crystal, symmetry, case, method, Bader charge of the Rh atom in charge state +3 [e], Bader charge of the Rh atom in charge state +2 [e], Bader charge of the Rh atom in charge state +1 [e], Bader charge of the Rh atom in charge state 0 [e], Bader charge of the Rh atom in charge state -1 [e], Bader charge of the Rh atom in charge state -2 [e]
ordered Hf0.5Zr0.5O2, No. 4, "substitutional Rh on the Zr site (Rh_{Zr}), an ordered alloy", r2SCAN, 1.92, 1.95, 1.82, 1.65, 1.38, 1.06